First-principles data

## diamond cubic Si [Fd-3m], B on Si's site next to a vacancy of Si, charge -1, C3v symmetry, local vibrational mode: the only one, 2-fold degenerate
r2SCAN results
remark: the ground state's spin is unsure
harmonic vibrational frequency: 693 cm-1
harmonic mode frequency ω at a supercell size of 64 sites: 689 cm-1
harmonic vibrational frequency with the defect's ¹¹B replaced by ¹⁰B: 720 cm-1